crystal & space group & case & functional & calculated bandgap [eV] \\
\hline
NiPtCu₆ & P4/nmm, tetragonal & - & SG4 & 0.00 \\
Nb₈Au & I4/mmm, tetragonal & (001)-plane biaxial strain: +1% & HSE12s & 0.00 \\
C₃₈H₅₂N₂S₂ & P-1, triclinic & - & HISS & 2.76 \\
GaAlS2 & I4/mcm & - & HSE06 & 0.72 \\
SrPtGa₆ & P4/mmm, tetragonal & - & OFR2 & 0.00 \\
Sc₂In₂BN₅ & R3m, rhombohedral & - & mBJ & 1.86 \\
Mg₄LaAl₃ & P4/mmm, tetragonal & - & MS1 & 0.00 \\
BeZnSeTe & P222₁, orthorhombic & - & GW (G0W0 from PBEsol) & 2.39 \\
LuTaN2O & P21/c & - & r2SCAN0 & 4.05 \\
KCr₂F₇ & Cmmm, orthorhombic & at the lattice parameters of KTi₂F₇ & PBEsol+DMFT & 2.87 \\
Hf₃SbN & Pm-3m, cubic & - & PBEsol & 0.00 \\
Sc₃Pt₂Ag & P4/mmm, tetragonal & - & HSE06 & 0.00 \\
TaNb₂Si₆ & C222, orthorhombic & - & r2SCAN+rVV10 & 0.00 \\
GeP₂ (germanium diphosphide) & Pa-3, cubic & - & r2SCAN & 0.00 \\
ReW₂MoSe₈ & Imm2, orthorhombic & - & GFN1-xTB (tight binding) & 0.00 \\
C₁₇H₂₂B₁₀ & P-1, triclinic & under an applied pressure of 2 GPa & rev-vdW-DF2 & 1.83 \\